compound; space group; method; result; expt.
hexagonal Ba3TiTc2O9; #194; DFT (r2SCAN); volume per atom 13.4 Å³/atom; -
orthorhombic CuHgSeCl; #55; r2SCAN+rVV10; theoretical energy gap 0.92 eV; -
orthorhombic yttrium orthoborate; #62; DFT-PBE; "ρ_calc 4.48 g/cm^3; ΔE vs. competing phases 70 meV/atom; cohesion energy 7.01 eV/atom"; -
cubic WBe22; #227; DFT (r2SCAN); "ρ_calc 3.29 g/cm^3; ΔE vs. competing phases 19 meV/atom; cohesion energy 4.02 eV/atom; total DOS at the Fermi energy 0.16 per eV per atom"; density 3.23 g/cm³ (cubic, theoretical density)